Calculated properties

Crystal	Space group	System	Functional	Result
TiNbVW	F-43m	at 1.5 GPa	PBEsol	wavenumber of the lowest-lying optical phonon at the Brillouin zone centre (negative if imaginary) 169.3 cm^-1
CsRb2KH4	Cmmm	-	HSE06+BSE	lowest direct exciton binding energy 0.865 eV; energy of the lowest optically active exciton 2.745 eV; index of refraction at 589 nm (excitons included) 2.111
monoclinic Cd3Al3Sb2AsSe3	Cm	-	r2SCAN	D_calc 4.856 g cm⁻³; ⟨dNN⟩ 2.530 angstrom; unit-cell parameter a 7.398 angstrom; length of lattice vector b 12.82 angstrom; unit-cell parameter c 7.439 angstrom; β (conventional cell) 109.3 °
monoclinic Sn2Ge3S2Te3	Cm	under uniaxial strain of -1% in the [100] direction	HSE06	cell volume per atom 26.7 Å³/atom